V6RhCu (space group Pm-3)
functional: r²SCAN
free-carrier plasma energy without interband screening: 2.98 eV
position of the lowest plasmon resonance: 10.98 eV
plasmonic figure of merit −ε′/ε″ at 633 nm: 0.29
solar absorptance αs (opaque): 32 %
daylight transmittance of a 10 nm film: 13 %
average interband ε₂ between 800 and 2500 nm: 71

Ba5Au2Zn5 (space group C2/m, monoclinic)
functional: r²SCAN
free-carrier plasma energy without interband screening: 2.84 eV
lowest bare plasma energy over all polarisations: 2.43 eV
position of the lowest plasmon resonance: 7.48 eV
plasmonic figure of merit −ε′/ε″ at 633 nm: 0.55
solar absorptance αs (opaque): 37 %
daylight transmittance of a 10 nm film: 40 %

TiRhGa2 (space group Cmcm, orthorhombic)
functional: r²SCAN
free-carrier plasma energy without interband screening: 3.88 eV
lowest bare plasma energy over all polarisations: 2.86 eV
position of the lowest plasmon resonance: 16.67 eV
solar absorptance αs (opaque): 44 %
daylight transmittance of a 10 nm film: 26 %
hyperbolic spectral bandwidth Δ(ħω): 0.00 eV

TiMo2 (space group I4/mmm)
functional: r²SCAN
free-carrier plasma energy without interband screening: 6.18 eV
lowest bare plasma energy over all polarisations: 4.40 eV
position of the lowest plasmon resonance: 11.05 eV
solar absorptance αs (opaque): 36 %
daylight transmittance of a 10 nm film: 14 %
hyperbolic spectral bandwidth Δ(ħω): 0.00 eV

ZrNi4Rh (space group F-43m, cubic)
functional: r²SCAN
free-carrier plasma energy without interband screening: 3.08 eV
position of the lowest plasmon resonance: 9.37 eV
plasmonic figure of merit −ε′/ε″ at 633 nm: 0.14
solar absorptance αs (opaque): 36 %
daylight transmittance of a 10 nm film: 18 %
average interband ε₂ between 800 and 2500 nm: 66

Re4Al11 (space group P-1, triclinic)
functional: r²SCAN
free-carrier plasma energy without interband screening: 1.67 eV
lowest bare plasma energy over all polarisations: 1.20 eV
position of the lowest plasmon resonance: 20.14 eV
solar absorptance αs (opaque): 57 %
daylight transmittance of a 10 nm film: 23 %
hyperbolic spectral bandwidth Δ(ħω): 0.00 eV

SrAg4Ga2 (space group Cmmm, orthorhombic)
functional: r²SCAN
free-carrier plasma energy without interband screening: 5.79 eV
lowest bare plasma energy over all polarisations: 5.60 eV
position of the lowest plasmon resonance: 8.00 eV
plasmonic figure of merit −ε′/ε″ at 633 nm: 0.88
solar absorptance αs (opaque): 31 %
daylight transmittance of a 10 nm film: 34 %

HfAsS (space group Immm, orthorhombic)
functional: r²SCAN
free-carrier plasma energy without interband screening: 1.96 eV
lowest bare plasma energy over all polarisations: 0.86 eV
position of the lowest plasmon resonance: 21.05 eV
solar absorptance αs (opaque): 57 %
daylight transmittance of a 10 nm film: 30 %
hyperbolic spectral bandwidth Δ(ħω): 0.24 eV

ZrZn2In (space group P4/mmm, tetragonal)
functional: r²SCAN
free-carrier plasma energy without interband screening: 4.76 eV
lowest bare plasma energy over all polarisations: 4.63 eV
position of the lowest plasmon resonance: 13.77 eV
solar absorptance αs (opaque): 48 %
daylight transmittance of a 10 nm film: 23 %
hyperbolic spectral bandwidth Δ(ħω): 0.00 eV

Sc3Zn3Ga2 (space group Cmcm, orthorhombic)
functional: r²SCAN
free-carrier plasma energy without interband screening: 2.82 eV
lowest bare plasma energy over all polarisations: 2.33 eV
position of the lowest plasmon resonance: 13.91 eV
plasmonic figure of merit −ε′/ε″ at 633 nm: 0.29
solar absorptance αs (opaque): 43 %
daylight transmittance of a 10 nm film: 33 %

Nb5NiRu6 (space group Immm)
functional: r²SCAN
free-carrier plasma energy without interband screening: 2.69 eV
lowest bare plasma energy over all polarisations: 2.38 eV
position of the lowest plasmon resonance: 11.16 eV
solar absorptance αs (opaque): 39 %
daylight transmittance of a 10 nm film: 10 %
hyperbolic spectral bandwidth Δ(ħω): 0.00 eV

RhPd3Sn4 (space group Pm, monoclinic)
functional: r²SCAN
free-carrier plasma energy without interband screening: 4.42 eV
lowest bare plasma energy over all polarisations: 3.48 eV
position of the lowest plasmon resonance: 15.20 eV
solar absorptance αs (opaque): 43 %
daylight transmittance of a 10 nm film: 21 %
hyperbolic spectral bandwidth Δ(ħω): 0.00 eV

ScZnInSn (space group Pmmm, orthorhombic)
functional: r²SCAN
free-carrier plasma energy without interband screening: 6.23 eV
lowest bare plasma energy over all polarisations: 6.17 eV
position of the lowest plasmon resonance: 13.17 eV
plasmonic figure of merit −ε′/ε″ at 633 nm: 0.52
solar absorptance αs (opaque): 32 %
daylight transmittance of a 10 nm film: 18 %

WPd2Au (space group R-3m)
functional: r²SCAN
free-carrier plasma energy without interband screening: 6.59 eV
lowest bare plasma energy over all polarisations: 4.63 eV
position of the lowest plasmon resonance: 23.20 eV
plasmonic figure of merit −ε′/ε″ at 633 nm: 0.38
solar absorptance αs (opaque): 32 %
daylight transmittance of a 10 nm film: 21 %

Nb2V5W4 (space group P-1, triclinic)
functional: r²SCAN
free-carrier plasma energy without interband screening: 5.56 eV
lowest bare plasma energy over all polarisations: 5.11 eV
position of the lowest plasmon resonance: 10.85 eV
plasmonic figure of merit −ε′/ε″ at 633 nm: 0.05
solar absorptance αs (opaque): 35 %
daylight transmittance of a 10 nm film: 18 %

Ba3In2GeSi (space group Imm2, orthorhombic)
functional: r²SCAN
free-carrier plasma energy without interband screening: 2.06 eV
lowest bare plasma energy over all polarisations: 0.66 eV
position of the lowest plasmon resonance: 10.19 eV
onset of interband transitions: 0.33 eV
solar absorptance αs (opaque): 58 %
daylight transmittance of a 10 nm film: 29 %

Ba6Pd2Ag (space group P-31m, trigonal)
functional: r²SCAN
free-carrier plasma energy without interband screening: 2.15 eV
lowest bare plasma energy over all polarisations: 2.05 eV
position of the lowest plasmon resonance: 5.35 eV
plasmonic figure of merit −ε′/ε″ at 633 nm: 0.77
solar absorptance αs (opaque): 49 %
daylight transmittance of a 10 nm film: 57 %

Ag2Ga2Al3 (space group P-1, triclinic)
functional: r²SCAN
free-carrier plasma energy without interband screening: 8.71 eV
lowest bare plasma energy over all polarisations: 7.26 eV
position of the lowest plasmon resonance: 14.37 eV
plasmonic figure of merit −ε′/ε″ at 633 nm: 1.1
solar absorptance αs (opaque): 16 %
daylight transmittance of a 10 nm film: 14 %

Hf4AuGa3 (space group Pmm2, orthorhombic)
functional: r²SCAN
free-carrier plasma energy without interband screening: 3.61 eV
lowest bare plasma energy over all polarisations: 2.04 eV
position of the lowest plasmon resonance: 15.27 eV
plasmonic figure of merit −ε′/ε″ at 633 nm: 0.17
solar absorptance αs (opaque): 46 %
daylight transmittance of a 10 nm film: 36 %

ScZn4 (space group I4/mmm)
functional: r²SCAN
free-carrier plasma energy without interband screening: 6.67 eV
lowest bare plasma energy over all polarisations: 5.73 eV
position of the lowest plasmon resonance: 12.56 eV
plasmonic figure of merit −ε′/ε″ at 633 nm: 0.48
solar absorptance αs (opaque): 33 %
daylight transmittance of a 10 nm film: 35 %

CaLaAuGa (space group F-43m, cubic)
functional: r²SCAN
free-carrier plasma energy without interband screening: 4.76 eV
position of the lowest plasmon resonance: 11.37 eV
plasmonic figure of merit −ε′/ε″ at 633 nm: 0.27
solar absorptance αs (opaque): 39 %
daylight transmittance of a 10 nm film: 26 %
average interband ε₂ between 800 and 2500 nm: 24

Ba2AuIn3Ga4 (space group P-4m2, tetragonal)
functional: r²SCAN
free-carrier plasma energy without interband screening: 4.38 eV
lowest bare plasma energy over all polarisations: 2.95 eV
position of the lowest plasmon resonance: 11.13 eV
plasmonic figure of merit −ε′/ε″ at 633 nm: 0.15
solar absorptance αs (opaque): 38 %
daylight transmittance of a 10 nm film: 22 %

Mg2Pd7Sb2 (space group Imm2)
functional: r²SCAN
free-carrier plasma energy without interband screening: 4.47 eV
lowest bare plasma energy over all polarisations: 3.90 eV
plasmonic figure of merit −ε′/ε″ at 633 nm: 0.41
solar absorptance αs (opaque): 38 %
daylight transmittance of a 10 nm film: 31 %
hyperbolic spectral bandwidth Δ(ħω): 0.00 eV

Ba2Ga4SnGe3 (space group P-4m2)
functional: r²SCAN
free-carrier plasma energy without interband screening: 5.51 eV
lowest bare plasma energy over all polarisations: 1.58 eV
position of the lowest plasmon resonance: 12.06 eV
solar absorptance αs (opaque): 38 %
daylight transmittance of a 10 nm film: 18 %
hyperbolic spectral bandwidth Δ(ħω): 0.69 eV

SrNi2B2 (space group Cmcm, orthorhombic)
functional: r²SCAN
free-carrier plasma energy without interband screening: 2.32 eV
lowest bare plasma energy over all polarisations: 0.95 eV
position of the lowest plasmon resonance: 9.26 eV
solar absorptance αs (opaque): 60 %
daylight transmittance of a 10 nm film: 27 %
hyperbolic spectral bandwidth Δ(ħω): 0.43 eV

Ba6SbS2Cl3 (space group C2/m, monoclinic)
functional: r2SCAN+rVV10
free-carrier plasma energy without interband screening: 3.03 eV
lowest bare plasma energy over all polarisations: 2.93 eV
position of the lowest plasmon resonance: 1.46 eV
transparency window width above the plasmon energy: 0.62 eV
solar absorptance αs (opaque): 67 %
daylight transmittance of a 10 nm film: 82 %

CaAu4Sb (space group F-43m, cubic)
functional: r²SCAN
free-carrier plasma energy without interband screening: 3.62 eV
position of the lowest plasmon resonance: 11.06 eV
onset of interband transitions: 0.49 eV
solar absorptance αs (opaque): 45 %
daylight transmittance of a 10 nm film: 21 %
average interband ε₂ between 800 and 2500 nm: 24

BaRuSb2 (space group Cmcm, orthorhombic)
functional: r2SCAN+rVV10
free-carrier plasma energy without interband screening: 3.66 eV
lowest bare plasma energy over all polarisations: 2.92 eV
position of the lowest plasmon resonance: 12.57 eV
solar absorptance αs (opaque): 49 %
daylight transmittance of a 10 nm film: 36 %
hyperbolic spectral bandwidth Δ(ħω): 0.00 eV

Ta4Ga2N (space group Pbam, orthorhombic)
functional: r²SCAN
free-carrier plasma energy without interband screening: 3.49 eV
lowest bare plasma energy over all polarisations: 2.38 eV
position of the lowest plasmon resonance: 20.46 eV
solar absorptance αs (opaque): 46 %
daylight transmittance of a 10 nm film: 22 %
hyperbolic spectral bandwidth Δ(ħω): 0.00 eV

Ta5Ru6Sb (space group Immm, orthorhombic)
functional: r²SCAN
free-carrier plasma energy without interband screening: 3.27 eV
lowest bare plasma energy over all polarisations: 2.29 eV
position of the lowest plasmon resonance: 23.48 eV
solar absorptance αs (opaque): 44 %
daylight transmittance of a 10 nm film: 14 %
hyperbolic spectral bandwidth Δ(ħω): 0.00 eV

Sr4Cu3Au (space group Pmm2, orthorhombic)
functional: r²SCAN
free-carrier plasma energy without interband screening: 3.99 eV
lowest bare plasma energy over all polarisations: 2.95 eV
position of the lowest plasmon resonance: 5.30 eV
plasmonic figure of merit −ε′/ε″ at 633 nm: 0.57
solar absorptance αs (opaque): 39 %
daylight transmittance of a 10 nm film: 42 %

Pd5Cu6Zn (space group Immm, orthorhombic)
functional: r²SCAN
free-carrier plasma energy without interband screening: 5.56 eV
lowest bare plasma energy over all polarisations: 5.21 eV
plasmonic figure of merit −ε′/ε″ at 633 nm: 0.53
solar absorptance αs (opaque): 34 %
daylight transmittance of a 10 nm film: 26 %
hyperbolic spectral bandwidth Δ(ħω): 0.00 eV